- Al2O3 [Fdd2]: HSE03 calculated band gap 5.9 eV; vs measured: Al2O3 (phase not stated): band gap 9.0 eV
- MgZnO2 [Pmn21]: GGA-PBEsol calculated band gap 1.7 eV; vs measured: Mg0.5Zn0.5O (alloy): band gap 4.5 eV (film, metastable solid solution)
- PdAu2In3 [P3m1]: r²SCAN calculated band gap 0.0 eV
- rock-salt CsCl [Fm-3m]: GGA-PBEsol calculated band gap 4.9 eV; vs measured: CsCl (Pm-3m): band gap 8.4 eV (approximate, exciton absorption not clearly separated, optical absorption)
- Mg3Zn5SSe7 [Pm], (010)-plane biaxial strain: +3%, cell clamped out of plane: PBE0@PBE calculated band gap 2.9 eV
- InGaSe2, sheet, +1.5% biaxial strain in its plane: HSE06+D3(BJ) calculated band gap 2.3 eV
- Zr3N4 [Fd-3m]: HSE06@PBE calculated band gap 1.8 eV; vs measured: Zr3N4 (cubic (c-Zr3N4), I-43d): band gap 1.6 eV
- Ga3PAs2 [Imm2]: rSCAN calculated band gap 1.4 eV
- GdInO3 [C2/m]: GGA-PBE calculated band gap 2.3 eV
- ZnInAl [P4mm]: revTPSS calculated band gap 0.0 eV
- Hf2TiTaSi4 [Pmm2]: r²SCAN calculated band gap 0.0 eV
- Al3NPAs [P3m1]: WC calculated band gap 0.0 eV
- Ni2AlO4 [Fd-3m]: MS2 calculated band gap 0.0 eV
- BaCaRu2O6 [Imm2], cell parameters taken from BaSrRu2O6: HSE calculated band gap 0.0 eV
- ordered W0.75Mo0.25Se2 [Pmm2], (010)-plane biaxial strain: +1.5%, cell clamped out of plane: GFN1-xTB (tight binding) calculated band gap 1.2 eV
- HfSeTe, two-dimensional (2D) nanosheet, cell parameters taken from MoSeTe: LDA calculated band gap 0.0 eV
- ordered Sc0.8Ga0.2N [R-3m], cell parameters taken from Sc4InN5: GGA-PBEsol calculated band gap 0.4 eV
- GaAlAsSb [P3m1], cell parameters taken from GaAlPSb: GW (G0W0 from PBE) calculated band gap 1.0 eV
- InGaSeTe [Ima2], under biaxial strain of -1% in the (001) plane: LDA calculated band gap 0.0 eV
- WS3 [Pm-3m]: rev-vdW-DF2 calculated band gap 0.0 eV
- CdHgTe2 [P3m1], -2% biaxial strain in the (0001) plane: TPSS calculated band gap 0.0 eV
- WVTe4, two-dimensional (2D) nanosheet: BLYP calculated band gap 0.0 eV
- BAlPSb [R3m], P = 4 GPa: RPBE+SOC calculated band gap 0.0 eV
- cubic AlN [F-43m]: HSE06@PBE calculated band gap 4.6 eV; vs measured: band gap 5.34 eV (zincblende)